Compound	System	Method	Remark	Result
SiMe3(NMe2) adsorbed on GaN(10-10), with one NH2 on each top Ga and one H on each top N	coverage 1.01 per nm², intact	HSE06-D3//r²SCAN+rVV10	not checked against measurements	adsorption energy (negative if bound) -0.65 eV
pyridine adsorbed on graphite(0001)	molecular adsorption, coverage 0.77 nm⁻²	rev-vdW-DF2//r²SCAN+rVV10	-	adsorption energy (negative if bound) -0.46 eV
PH$_{3}$/Si(100)-(2×1)-Br (one Br bonded to each dimer atom)	molecular adsorption, coverage 0.85 nm⁻²	rev-vdW-DF2//r²SCAN+rVV10	not checked against measurements	adsorption energy (negative if bound) -0.16 eV
PH$_{3}$ on AlN(10$\bar{1}$0) with every top Al capped by one OH and every top N capped by one H	molecular adsorption, coverage 1.08 nm⁻²	r²SCAN+rVV10	not checked against measurements; the surface is metastable, as it has a lower form	adsorption energy (negative if bound) -0.31 eV
BCl3 adsorbed on α-cristobalite SiO2(101) with 4.9 Si-H per nm²	coverage 0.61 per nm², intact	HSE06-D3//r²SCAN+rVV10	not checked against measurements	adsorption energy (negative if bound) -0.38 eV
CH3NC(CH3)NCH2 adsorbed on Al-terminated Ni2Al3(10-11)	-	RPBE//rev-vdW-DF2	the same calculation in rev-vdW-DF2 missed its lab check	adsorption energy (negative if bound) -2.93 eV; formation energy (against CH4(g), NH3(g) and H2(g)) 3.85 eV
TiBr4 adsorbed on Al-terminated Al3Ti(110) precovered with 17.1 Al per nm²	1.4 nm² cell	RPBE//rev-vdW-DF2	the same calculation in rev-vdW-DF2 missed its lab check on clean surfaces	adsorption energy (negative if bound) 0.13 eV
HF(ads) on Si-terminated t-WSi$_{2}$(112) (F precoverage = 14.5 nm⁻²)	periodic surface cell of 1.24 square nanometres	RPBE//rev-vdW-DF2	the same calculation in rev-vdW-DF2 missed its lab check on clean surfaces; the surface itself rearranges; the layer rearranges into a lower form than its reference; the layer has a lower arrangement that the search missed; may include a further rebuilding of the surface	adsorption energy (negative if bound) -0.05 eV; change in adsorption energy from the clean surface (positive if weaker) 0.03 eV
atomic I adsorbed on Si-terminated CoSi2(111) precovered with 1.3 iPr-amd per nm²	1.49 nm² cell, iPr-amd: N,N'-diisopropylacetamidinate	RPBE//rev-vdW-DF2	the same calculation in rev-vdW-DF2 missed its lab check on clean surfaces	adsorption energy (negative if bound) -1.77 eV
MeOH adsorbed on bare anatase TiO2(001)	molecular adsorption, coverage 0.78 nm⁻²	HSE06-D3//r²SCAN+rVV10	the real surface's reconstruction is left out; the surface is metastable, as it has a lower form; at best metastable, as a reacted form is lower in r2SCAN+rVV10	adsorption energy (negative if bound) -1.05 eV
NH$_{2}$/a-Ta$_{2}$O$_{5}$ with 4.7 surface OH groups per nm²	molecular adsorption, coverage 0.79 nm⁻²	RPBE-D3//r²SCAN+rVV10	not checked against measurements; one small patch, and a learned potential made the glass; the surface is metastable, as it has a lower form; at best metastable, as a reacted form is lower in r2SCAN+rVV10	adsorption energy (negative if bound) -0.90 eV
SiH$_{4}$ adsorbed on (100)-oriented, Co/Si-terminated CoSi after prior adsorption of 3.4 CH$_{2}$CHCH$_{2}$ per nm²	periodic surface cell of 1.17 square nanometres	rev-vdW-DF2	this method missed its lab check on clean surfaces; the layer rearranges into a higher form than its reference, and a lower one may exist; it may split as it lands	adsorption energy (negative if bound) -0.77 eV; change in adsorption energy from the clean surface (positive if weaker) 0.30 eV
CO adsorbed on a bare amorphous Al$_{2}$O$_{3}$ slab	molecular adsorption, coverage 0.90 nm⁻²	ωB97M-V//r²SCAN+rVV10	not checked against measurements; one small patch, and a learned potential made the glass	adsorption energy (negative if bound) -0.48 eV
MoCl$_{5}$ on Cl-precovered Mo(321) (7.2 Cl/nm²)	periodic surface cell of 1.11 square nanometres	optB88-vdW//rev-vdW-DF2	the same calculation in rev-vdW-DF2 missed its lab check on clean surfaces; the layer rearranges into a higher form than its reference, and a lower one may exist	adsorption energy (negative if bound) -2.57 eV
GaEt3 adsorbed on bare hexagonal La2O3(0001)	molecular adsorption, coverage 0.83 nm⁻²	ωB97M-V//r²SCAN+rVV10	not checked against measurements	adsorption energy (negative if bound) -1.85 eV
CH$_{3}$CH(CH$_{3}$)NC(CH$_{3}$)NC(CH$_{3}$)CH$_{3}$ on the (101) face of Al/Cu-terminated θ-CuAl$_{2}$	-	rev-vdW-DF2	this method missed its lab check	adsorption energy (negative if bound) -2.26 eV; formation energy (against CH4(g), NH3(g) and H2(g)) 5.63 eV